At the HSE06-D3(BJ)//r²SCAN+rVV10 level, the reaction Hf(HCOO)3* + F* + HCOOH(g) → Hf(HCOO)4* + HF(g) at a top Hf atom (originally bonded to 6 F; already out on the surface, 6.3 Å from its lattice site) on fluorinated monoclinic HfO2(-111), with 18.3 F per nm² (in a rebuilt form of the surface, 1.31 nm² cell) (remark: not checked against measurements; includes a rearrangement of the surface; the last uptake includes an O atom's return to its site; the surface has many rebuilt forms, and lower ones may exist; the surface is metastable, as it has a lower form) shows a ligand uptake energy (negative = exothermic) of -0.38 eV.

At the r²SCAN+rVV10 level, the reaction Ga* + F* + CH3OH(g) → Ga(OCH3)* + HF(g) at a top Ga atom (originally bonded to 3 N and 3 F) on (0001) surface of GaN with an F : top-Ga ratio of 3 : 4 (periodic surface cell, 1.40 nm² in area) (remark: not checked against measurements; the polar slab has an unscreened field) shows a ligand uptake energy (negative = exothermic) of -0.24 eV.

According to RPBE//r²SCAN+rVV10, the reaction Zr* + DME(g) → Zr(DME)* (DME = 1,2-dimethoxyethane) at the added Zr atom (originally bonded to 6 F) on β-ZrF₄(100) with one additional formula unit of ZrF₄ (periodic surface cell, 1.54 nm² in area) (remark: not checked against measurements) has a ligand uptake energy (negative = exothermic) of -0.34 eV.

At the RPBE//r²SCAN+rVV10 level, the reaction Al* + F* + SiCl4(g) → AlCl* + SiFCl3(g) at a top Al atom (originally bonded to 6 F) on α-AlF₃(011̄2), six-coordinated site (periodic surface cell, 1.92 nm² in area) (remark: not checked against measurements) shows a ligand uptake energy (negative = exothermic) of -0.04 eV.

According to HSE06-D3(BJ)//r²SCAN+rVV10, the reaction Sc(NMe2)* + F* + HNMe2(g) → Sc(NMe2)2* + HF(g) at a top Sc atom (originally bonded to 6 F) on sixfold-coordinated site on ScF₃(100) (periodic surface cell, 1.62 nm² in area) (remark: not checked against measurements; a state may be metastable) has a ligand uptake energy (negative = exothermic) of 1.31 eV.

According to ωB97M-V//r²SCAN+rVV10, the reaction SnH* + F* + SiH4(g) → SnH2* + SiH3F(g) at a top Sn atom (originally bonded to 6 F) on SnF₄ surface with (001) orientation (periodic surface cell, 1.65 nm² in area) (remark: not checked against measurements; a state may be metastable) has a ligand uptake energy (negative = exothermic) of -0.72 eV.

At the rev-vdW-DF2//r²SCAN+rVV10 level, the reaction Ni* + Cl* + H(Me2amd)(g) → Ni(Me2amd)* + HCl(g) (Me2amd = N,N'-dimethylacetamidinate) at the added Ni atom (originally bonded to 4 Cl) on NiCl₂(101̄4) with a single NiCl₂ unit added (periodic surface cell, 1.44 nm² in area) (remark: not checked against measurements) shows a ligand uptake energy (negative = exothermic) of -0.76 eV.

At the RPBE//r²SCAN+rVV10 level, the reaction Sn* + N2H4(g) → Sn(N2H4)* at a top Sn atom (originally bonded to 5 O and 1 F) on fluorine-terminated rutile SnO₂(110) at 9.3 F nm⁻² (periodic surface cell, 1.29 nm² in area) (remark: not checked against measurements; a state may be metastable; sensitive to the slab's thickness) shows a ligand uptake energy (negative = exothermic) of -0.24 eV.

At the r²SCAN+rVV10 level, the reaction Y* + CF3COOH(g) → Y(CF3COO)* + H* (on O) at a top Y atom (originally bonded to 5 O) on clean Y₂O₃(111) slab with the bixbyite structure (periodic surface cell, 1.94 nm² in area) (remark: not checked against measurements; a state may be metastable) shows a ligand uptake energy (negative = exothermic) of -3.09 eV.

According to rev-vdW-DF2//r²SCAN+rVV10, the reaction Ti(NMe2)2* + F* + Ga(NMe2)3(g) → Ti(NMe2)3* + GaF(NMe2)2(g) at a top Ti atom (originally bonded to 4 O and 2 F) on fluorinated anatase TiO2(101), with 10.3 F per nm² (1.16 nm² cell) (remark: not checked against measurements; a state may be metastable) has a ligand uptake energy (negative = exothermic) of 0.95 eV.

According to RPBE//r²SCAN+rVV10, the reaction Hf(acac)* + F* + Hacac(g) → Hf(acac)2* + HF(g) at a top Hf atom (originally bonded to 6 F) on amorphous HfOF₂ (periodic surface cell, 1.39 nm² in area) (remark: not checked against measurements; a state may be metastable; one site of one small amorphous model) has a ligand uptake energy (negative = exothermic) of 1.10 eV.

At the ωB97M-V//r²SCAN+rVV10 level, the reaction Hf(NMe2)2* + F* + HNMe2(g) → Hf(NMe2)3* + HF(g) at a top Hf atom (originally bonded to 6 F) on HfF₄ surface with (1̄11) orientation (periodic surface cell, 1.78 nm² in area) (remark: not checked against measurements; a state may be metastable) shows a ligand uptake energy (negative = exothermic) of 1.08 eV.

At the HSE06-D3(BJ)//r²SCAN+rVV10 level, the reaction Ga* + F* + Zn(C2H5)2(g) → Ga(C2H5)* + ZnF(C2H5)(g) at a top Ga atom (originally bonded to 6 F) on sixfold-coordinated site on GaF₃(011̄2) (periodic surface cell, 2.01 nm² in area) (remark: not checked against measurements; a state may be metastable) shows a ligand uptake energy (negative = exothermic) of -0.52 eV.

According to r²SCAN+rVV10, the reaction La* + PF3(g) → La(PF3)* at a top La atom (originally bonded to 8 Cl) on LaCl₃ surface with (101̄0) orientation (periodic surface cell, 1.96 nm² in area) (remark: not checked against measurements) has a ligand uptake energy (negative = exothermic) of -0.55 eV.

At the r²SCAN+rVV10 level, the reaction Al(NH2)* + F* + NH3(g) → Al(NH2)2* + HF(g) at a top Al atom (originally bonded to 3 F and 3 O) on fluorinated α-Al2O3(0001), with 10.2 F per nm² (in a rebuilt form of the surface, 1.37 nm² cell) (remark: not checked against measurements; the surface has many rebuilt forms, and lower ones may exist) shows a ligand uptake energy (negative = exothermic) of 0.21 eV.